crystal & symmetry & system & theory & remark & result \\
\hline
a-In–Ga–Zn–O with cation ratio In:Ga:Zn = 5:1:6 & - & O atom (bonded to 1 Ga and 2 Zn; 2.70 Å from the defect) at an O vacancy holding one H (charge +1; as H on metal; the missing O was bonded to 1 In, 1 Ga and 2 Zn; nearest metals Zn at 1.9 Å, In at 2.0 Å, Ga at 2.9 Å, Zn at 3.5 Å and Zn at 3.6 Å) & r2SCAN & such values missed their lab check; a learned potential made the glass; includes a lasting rearrangement of the glass & quadrupole coupling C_Q of ¹⁷O -3.68 MHz; field-gradient asymmetry η 0.78 \\
N$_{2}$O* → NO* + N* on Ru(0001) & - & - & rev-vdW-DF2 & this method missed its lab check & activation barrier from the adsorbed reactant 0.07 eV; energy of the transition state relative to the gas-phase reactant -1.18 eV \\
wurtzite MgO with 8 Be for Mg in 16 formula units & - & one quasi-random cell, stress-free & r²SCAN+rVV10 & not checked against measurements; the rock-salt cell is probably only metastable; the wurtzite cell's phonons weren't tested & energy relative to the rock-salt phase -152.5 meV per formula unit \\
polar orthorhombic (Pca21) Hf0.5Zr0.5O2 with Sr on 6.25% of the cation sites and compensating vacancies on 3.12% of the O sites & - & (001) film at -2% biaxial strain, one quasi-random Hf15Zr15Sr2O62 cell & r2SCAN & not checked against measurements & mean static permittivity (at fixed strain) 22.4; static permittivity normal to the film (at fixed strain) 25.5; mean optical permittivity 4.77; static permittivity along the long axis a (at fixed strain) 19.8; static permittivity along b (at fixed strain) 21.8; static permittivity along the polar axis c (at fixed strain) 25.5 \\
SiGe:Ga (F-43m, N_Ga = 7.3×10²⁰ cm⁻³, 3.12% of Si sites) & - & periodically doped ordered alloy, neutral impurities, r2SCAN cell parameters from before doping, excluding SOC & TASK on r²SCAN geometries & not checked against measurements & shift of the valence band edge on doping (aligned at the host's cores) 0.121 eV; spectral weight kept by the valence band edge 97 %; share of the valence band edge on Ga 3.3 %; shift of the conduction band edge on doping (aligned at the host's cores) 0.063 eV; spectral weight kept by the conduction band edge 99 %; share of the conduction band edge on Ga 0.9 % \\
H-covered Si$_{0.5}$Ge$_{0.5}$(100) surface (2×1, 1 H on each dimer atom) & - & etch step (*GeH)(*Si)2SiH + HCl(g) → (*GeH)(*Si)SiHCl + *SiH (HCl breaking the Si-Si back bond), silicon atom with starting bonds of 1.49 Å to hydrogen, 2.35 and 2.36 Å to silicon and 2.46 Å to germanium, losing the 2.36 Å bond, 1.22 nm² simulation cell & transition-state theory on RPBE//r²SCAN+rVV10 & r2SCAN+rVV10 missed its lab check on barriers; a lower path may exist; one random arrangement of the alloy & log10 of the rate of crossing the barrier in s⁻¹ (from the gas at 1 Torr, per free site, 25 °C) -26.4; log10 of the rate of crossing the barrier in s⁻¹ (from the gas at 1 Torr, per free site, 250 °C) -13.6; log10 of the rate of crossing the barrier in s⁻¹ (from the gas at 1 Torr, per free site, 600 °C) -6.7 \\
gaseous MoO2I2 & - & name: diiododioxomolybdenum & binary-encounter-Bethe (BEB) theory on Hartree-Fock orbitals with an ωB97M-V threshold & not checked against measurements; Hartree-Fock's electronic state may differ from DFT's & total electron-impact ionization cross section at 70 eV 15.1 Å²; total electron-impact ionization cross section at 100 eV 14.5 Å²; total electron-impact ionization cross section at 200 eV 11.4 Å²; total electron-impact ionization cross section at 500 eV 6.67 Å²; total electron-impact ionization cross section at 1000 eV 4.05 Å² \\
Y in place of Al paired with O in place of N at the 180° domain wall on (10-10) in wurtzite AlN & - & the zigzag inversion boundary IDB*, charge +1, defect at (0.333, 0.667, 0) and (0.333, 0.667, -0.5) of the non-polar parent's cell, one defect per 93 Å² of wall & r²SCAN on r²SCAN+rVV10 geometries & not checked against measurements; uncorrected for its images' field, which can attract the wall & binding energy to the wall (positive if they attract) -0.003 eV; size of its energy difference between the two domains 0.374 eV \\
4H-carborundum & - & manganese interstitial & r2SCAN & a lower state may be missing & local moment on the Mn atom (charge -1, in its PAW sphere) 1.37 μB \\
Al$_{3}$Ti (titanium trialuminide) & I4/mmm, No. 139 & freestanding (101) thin film (t = 0.44 nm), D022 structure, 5 atomic layers, both faces Al-terminated and cut 0.87 Å above the next Al layer & r2SCAN & magnetic here, unlike the bulk, perhaps spuriously; functionals differ widely on its moments & largest atomic magnetic moment 0.42 μB; lowest atomic magnetic moment (negative if opposed to the largest) -0.02 μB; net sum of the atomic magnetic moments (per 5-atom cell) 0.36 μB \\
methylated a-SiO$_{2}$ representing SiOCH, with surface densities of 2.8 nm⁻² for Si-CH$_{3}$ and 1.4 nm⁻² for OH & - & full inhibitor layer of FC6H4NH2 (bound by FC6H4NH2 → C6H5NF* + H*, opening a bond of the surface), 1.45 nm² supercell, coverage of 3.4 molecules/nm² & r²SCAN+rVV10 & one patch of a glass that a learned potential made; the slab may have a lower form; this layer may not form & highest occupied level of the slab (relative to vacuum) -5.72 eV; lowest unoccupied level of the slab (relative to vacuum) -2.40 eV \\
clean Ir(111) & - & C atom (in C6H5CoO; bonded to H, 2 C and Co; one of 5 alike) of the adsorbed product of the step CoCp(CO)2 → Co(C5H5)(CO)* + CO*, θ = 0.98 nm⁻² & r²SCAN ΔSCF on r²SCAN+rVV10 geometries & its lab check passed, but had no case like this; the product may have lower forms & core-level C 1s binding energy (from the Fermi level, calibrated to one measured line) 284.08 eV \\
m-hafnium dioxide & - & vacancy–magnesium defect pair ($\mathrm{Va_{O}}$–$\mathrm{Mg_{Hf}}$), charge +1, spin 1/2, on the O site with 3 Hf at a mean 2.08 Å, about C1 symmetry, nucleus: Hf with 7 O at 2.04 to 2.28 Å, 2.28 Å from the atom with the most spin & PBEsol on HSE06 geometries & this charge is never the stable one & net spin on the atom (in its Voronoi cell) -0.008 electrons \\
hexagonal barium titanium selenide & - & geometry optimized at the r²SCAN level & HSE06 & without dispersion, so weakly bound layers or chains may lie too far apart; its Fermi surface is small, so slight doping could change this greatly; this method found a gap on its coarse mesh, which may be false & ballistic conductance per area (across the (0001) plane) 0.0208 ×10¹⁵ S/m²; ballistic conductance per area (across the (10-10) plane) 0.0183 ×10¹⁵ S/m²; ballistic conductance per area (across the (11-20) plane) 0.0186 ×10¹⁵ S/m²; ballistic conductance per area (across the (10-11) plane) 0.0191 ×10¹⁵ S/m² \\
gas-phase dissociative electron attachment e⁻ + InMe3(NMe3) → InMe2(NMe3)⁻ + CH3 & - & - & PBE0-D3(BJ)//ωB97X-D3(BJ) & not checked against measurements & thermochemical threshold energy at 0 K 1.97 eV \\
the gas-phase ion-pair formation e⁻ + GeOBr → GeBr⁺ + O⁻ + e⁻ & - & - & r²SCAN-D4//ωB97X-D3(BJ) & not checked against measurements & thermochemical threshold energy at 0 K 10.23 eV \\
Nb$_{2}$B$_{3}$ & Cmcm, No. 63 & - & r²SCAN + SOC + Boltzmann transport & the same calculation in r2SCAN missed its lab check & electron mean free path at 295 K, as ρλ over the phonon-limited resistivity (along a) 9.04 nm; electron mean free path at 295 K, as ρλ over the phonon-limited resistivity (along b) 8.77 nm; electron mean free path at 295 K, as ρλ over the phonon-limited resistivity (along c) 9.65 nm; current-weighted electron mean free path at 295 K (along a) 10.0 nm; current-weighted electron mean free path at 295 K (along b) 9.57 nm; current-weighted electron mean free path at 295 K (along c) 10.5 nm \\
cubic Y2O3 & Ia-3 & Mg on Y's site, on the 24d site with 6 O neighbours at a mean 2.28 Å & DD-RSH-CAM & a charge may not be stable; this method missed its lab check on levels & zero phonon line (electron capture at charge 0) 4.79 eV; relaxation energy (electron capture at charge 0) 1.48 eV; mean phonon energy (electron capture at charge 0) 49 meV; lower bound on the Huang Rhys factor (electron capture at charge 0) 30.4; classical barrier to nonradiative capture (electron capture at charge 0) 1.85 eV; emission peak if radiative (electron capture at charge 0) 3.31 eV \\
a-C:H with 36 at.% H (modeled as C$_{96}$H$_{54}$) & - & reaction C=C + HF → C(F)-CH of one molecule with one C=C bond, at one 1.37 Å bond picked for a low product, with the attacked C bonded to 1 H and 2 C, and the double bond's other C to 3 C at angles of 108° and 127° to the bond, at the transition state & r²SCAN+rVV10 & the glass is a bond-switching model & imaginary wavenumber with the rest of the glass held still 1241 cm-1; distance from the attacked C to the double bond's other C 1.42 Å; distance from the attacked C to the molecule's F 2.51 Å; distance from the molecule's F to the transferred H 1.59 Å; distance from the double bond's other C to the transferred H 1.30 Å \\
hydrogen interstitial (H_i) in a-In-Ga-Zn-O with In:Ga:Zn = 1:3:2 & - & electron chemical potential at the CBM, ½H$_{2}$ as the reservoir & HSE06 (relaxed in HSE06) & a learned potential made the glass; not checked against measurements & standard deviation over samples of the formation energy at the most stable site (charge +1) 0.17 eV; standard deviation over samples of the formation energy at the most stable site (charge -1, counting only the hydride at -1) 0.13 eV \\
amorphous SiO$_{2}$ film with Mo(110) top and bottom electrodes and 1.8 × 10¹⁴ cm⁻² of extra oxygen & - & Mo atom (bonded to 1 O at 2.16 Å and 8 Mo at 2.56 to 3.14 Å; in the electrode's outer plane) in a stack & r2SCAN & one small model of the interface; the stack has a lower, rebuilt form & Bader charge of Mo (ground state) 0.25 e \\
host-network oxygen near the interface of a-InGa$_{3}$Zn$_{2}$O$_{8}$ covered by a-Al$_{2}$O$_{3}$ & - & 1.6 Å into the amorphous InGa3Zn2O8 from interface 2, total charge +1, reaction: O-H → H on another O, sought towards the channel's middle & r2SCAN & one path at one site in one model; not checked against measurements & forward barrier 0.59 eV \\
SiH$_{4}$ on a-Si$_{3}$N$_{4}$ with 4.3 NH$_{2}$ and 4.3 NH per nm² & - & intact molecule, surface coverage 0.86 nm^-2 & r²SCAN+rVV10 & one small patch, and a learned potential made the glass; the surface is metastable, as it has a lower form & net Bader charge on the adsorbate -0.02 e; vacuum level shift on adsorption 0.21 eV \\
Na adatom on a free-standing 1H-WSe$_{2}$ monolayer with a V_Se2 column vacancy (top and bottom Se of the same column missing) & - & at the first-order saddle point of the penetration path & r²SCAN+rVV10 & - & distance from the sheet's mid-plane 0.00 Å; Bader charge of Na 0.74 e; Hirshfeld moment of Na 0.01 μB; net spin moment 1 μB; shortest Na-W distance 2.53 Å; shortest Na-Se distance 3.02 Å \\
atomistic model 2 of GeO$_{2}$ on the (001) surface of germanium & - & model's only O atom bonded to one Ge and one H in the amorphous GeO2 in a stack & PBEsol on HSE06 geometries & atoms' shifts narrowly missed their lab check; one small model of the interface & initial-state O 1s binding-energy shift (relative to the mean line inside the amorphous GeO2) -0.51 eV \\
Pca2₁ HfO$_{2}$ with 3.12% Sr on cation sites, compensated by vacancies on 1.56% of O sites & - & (111) epitaxial film, -1% biaxial strain, alloy modeled by one Hf$_{31}$SrO$_{63}$ SQS & PBEsol & not checked against measurements & calculated band gap (counting any defect levels) 3.68 eV \\
elementary step SiClI$_{3}$* + * → SiI$_{3}$* + Cl* on CoSi$_{2}$(111) with Si termination & - & - & rev-vdW-DF2 & not checked against measurements & reaction energy (each species adsorbed separately) -1.01 eV \\
a (100) superlattice of rutile TiO2 and GeO2 & - & 1 and 3 cation planes in turn, stress-free, space group P2/m, the ideal rutile cell's axes, single domain at 0 K and fixed strain & PBEsol & the same calculation in r2SCAN+rVV10 missed its lab check; undoped rutile TiO2 comes out much too soft & lowest principal static permittivity 20.4; middle principal static permittivity 24.0; highest principal static permittivity 89.0 \\
the gas-phase reaction Mo(C6H6)2 → Mo(C6H6) + C6H6 & - & - & a collision-limit estimate on CCSD(T)//PBE0-D3(BJ) & not checked against measurements & log10 of an upper bound on the high-pressure rate constant in s⁻¹ (200 °C) -21.0; log10 of an upper bound on the high-pressure rate constant in s⁻¹ (300 °C) -14.0; log10 of an upper bound on the high-pressure rate constant in s⁻¹ (400 °C) -9.1 \\
clean W(110) & - & C atom (in C10H9ClHf; bonded to H, 2 C and Hf, and to W of the surface; one of 2 alike) of reacted HfCp2Cl2 (split into C10H9ClHf (on W), H (on W) and Cl (on W)), θ = 0.88 nm⁻² & PBEsol ΔSCF on r²SCAN+rVV10 geometries & not checked against measurements; other products may be lower & core-level C 1s binding-energy shift (relative to C bonded to H, 2 C and Hf in gaseous HfCp2Cl2, after adding the adsorbate-free surface's work function) -0.86 eV \\
(In, Ta) co-doped rutile TiO$_{2}$ with 1 In and 1 Ta on Ti sites in 8 formula units & - & most stable ordering identified (Cm), optimized at zero stress, undistorted rutile axes labeled so that a ≤ b & LDA & not checked against measurements; functionals give different space groups; undoped rutile TiO2 comes out much too soft; includes local shifts around the defects & mean polar displacement of Ti along a 0.019 Å; mean polar displacement of Ti along b 0.019 Å; mean polar displacement of Ti along c 0.019 Å \\
B2 nickel monoaluminide & - & indium substitutional on nickel & PBEsol & not checked against measurements & isotropic principal value of the elastic dipole (positive if it expands the crystal) 14.6 eV \\